Simulation summary

[DFT-HSE06] near-interfacial V_O defect with one H atom added, a-HfO₂ on a-SiO₂, 1.2 Å from interface 1 on the amorphous HfO₂ side (remark: one site in one model; a nearby site is lower; a lower state of another sort isn't counted; a lower structure may be missing; the passivant doesn't stay bonded at the defect; includes a wider rearrangement of the stack; not checked against measurements): binding energy relative to interstitial H 3.8 Å into amorphous HfO₂, bound positive, Fermi level at the amorphous HfO₂ valence band edge = -0.03 eV, H binding energy relative to interstitial H 3.8 Å into a-HfO₂, positive if bound, E_F at midgap of a-HfO₂ = -0.03 eV